[HSE06-D3(BJ)//r²SCAN+rVV10] amorphous Si3N4 with 4.3 NH2 and 4.3 NH per nm², etch step (*N)2Si(OH)2 + H2O(g) → (*N)Si(OH)3 + *NH (H2O breaking the Si-N back bond, with a neighbouring group of the surface as the proton's relay; once the site has reacted with 1 H2O), at the Si that starts bonded to O at 1.63, O at 1.66, N at 1.75 and N at 1.79 Å, whose 1.75 Å bond breaks, 1.16 nm² cell (remark: one patch of a glass that a learned potential made; one site of one small amorphous model; the surface is metastable, as it has a lower form): calculated thin-slab bandgap (before the etch step, surface states included) = 4.63 eV, position of the slab's highest filled level prior to reaction, with the vacuum level set to zero = -5.60 eV, E_LUMO − E_vac of the slab before reaction = -0.97 eV
[HSE06-D3(BJ)//r²SCAN+rVV10] α-cristobalite SiO2(101) with 4.9 single silanols per nm², etch step (*CH2)Si(CH3)3 + HCl(g) → *CH3 + SiCl(CH3)3(g) (HCl breaking the last Si-C back bond), 1.63 nm² cell: calculated thin-slab bandgap (before the etch step, surface states included) = 6.50 eV, position of the slab's highest filled level prior to reaction, with the vacuum level set to zero = -7.78 eV, E_LUMO − E_vac of the slab before reaction = -1.28 eV, calculated HOMO–LUMO gap of the thin slab after the step (including surface states, any gaseous product removed) = 7.49 eV, E_HOMO − E_vac of the slab (after the step, any gaseous product desorbed) = -8.81 eV, E_LUMO of the reacted slab (E_vac = 0, any gas product removed) = -1.32 eV
[HSE06-D3(BJ)//r²SCAN+rVV10] (111)-oriented Si with 100% of its top-layer atoms carrying one OH apiece, etch step (*Si)3Si(OH) + HF(g) → (*Si)2SiF(OH) + *SiH (HF breaking the Si-Si back bond), 1.15 nm² cell (remark: its k-points omit Γ, so the gap may be too wide): calculated thin-slab bandgap (before the etch step, surface states included) = 1.74 eV, position of the slab's highest filled level prior to reaction, with the vacuum level set to zero = -4.92 eV, E_LUMO − E_vac of the slab before reaction = -3.18 eV, calculated electronic band gap of the product-adsorbed thin slab, with surface states included = 1.82 eV
[HSE06-D3(BJ)//r²SCAN+rVV10] (2×1) Ge(100) with one hydrogen atom chemisorbed on each atom of the surface dimers, etch step (*Ge)2(*GeH)GeBr + HCl(g) → (*Ge)2GeBrCl + *GeH2 (HCl breaking the Ge-Ge dimer bond), 1.28 nm² cell (remark: its k-points omit Γ, so the gap may be too wide): calculated thin-slab bandgap (before the etch step, surface states included) = 1.75 eV, position of the slab's highest filled level prior to reaction, with the vacuum level set to zero = -5.41 eV, E_LUMO − E_vac of the slab before reaction = -3.66 eV, calculated E_gap (thin slab, incl. surface states, TS) = 1.52 eV, calculated electronic band gap of the product-adsorbed thin slab, with surface states included = 1.81 eV